DFT results

Compound & Symmetry & Case & Theory & Remark & Result \\
\hline
Pd$_3$AgCu$_2$Au$_2$In$_4$ & P3m1 & - & SevenNet-0 (machine-learned potential) & - & volume per atom 17.5 Å^3/atom \\
Mg2Sc2MnS6 & C2/m & (110) surface, 15.7 Å film & DFT-r2SCAN & - & conduction band minimum below the vacuum level 3.96 eV \\
Ba2TiO4 & P21/c & Cs substituting for Ba (6-fold site), 1 in 8 & DFT-HSE06 & - & calculated widest band gap in the vicinity of the Fermi level 3.310 eV; calculated electronic gap between occupied and empty levels 2.234 eV; total spin magnetic moment of the cell 1 μB; maximum atom-resolved spin moment 0.474 μB \\
SrLaPd$_2$As$_2$ & P$\bar{3}$m1 & - & DFT-HSE06 & doubtful: it includes the strain energy of another functional's geometry & formation energy per atom -1.34 eV atom⁻¹ \\
Mg$_3$Ga$_2$Al (010) & Ibam & slab thickness = 21.3 Å & rev-vdW-DF2 & - & E$_{vac}$ − E$_F$ 3.77 eV \\
AlB2-type YB$_2$ & - & selenium-on-boron substitution (Se$_\text{B}$), site fraction 1/36 & DFT-r2SCAN & - & N(E) within ~0.4 eV of E$_F$ 0.285 states/eV per atom \\
ordered YInSe$_{0.5}$S$_{2.5}$ & Cm & - & r2SCAN+D3(BJ) & - & volume per atom 25.8 Å^3/atom \\
Pt$_3$GeBi$_5$ & P31m & - & DFT-HSE06 & doubtful: it includes the strain energy of another functional's geometry & formation energy per atom -0.29 eV atom⁻¹ \\